V2Sn2S5Se3 [Pm], Pb substituting for Sn (next to 3 S and 3 Se), 1 in 4
functional: rVV10
remark: doubtful: the cells may differ in a second way, such as a distortion that only some of them made, so their differences needn't come from the stated change
density of states within about 0.4 eV of the Fermi energy: 0.547 states/eV per atom
degree of spin polarisation around E<sub>F</sub>: 24.61 %
total spin magnetic moment of the cell: 1.81 μ_B
maximum atom-resolved spin moment: 0.919 μ_B

Ti<sub>5</sub>Si [R32], neutral point defect N<sub>i</sub>, supercell of 24 atoms
functional: rev-vdW-DF2
density of states within about 0.4 eV of the Fermi energy: 1.040 states/eV per atom

Ca<sub>2</sub>AgSi<sub>3</sub> [Fmmm], point defect As<sub>Si</sub> (site 2 of 2), sublattice concentration 1/12
functional: r2SCAN-L
density of states within about 0.4 eV of the Fermi energy: 0.247 states/eV per atom

NbW2S5Te [Cm], As substituting for S (site 2 of 5), 10% As
functional: DFT (LDA)
density of states within about 0.4 eV of the Fermi energy: 0.482 states/eV per atom